Simulation summary

## Hf2TiNb2C2N3 (Imm2)
DFT-PBE results
remark: doubtful: it includes the strain energy of another functional's geometry
E_mix (ref. Ti3Nb2C2N3 and Hf3Nb2C2N3, both Imm2): 7.270 meV/atom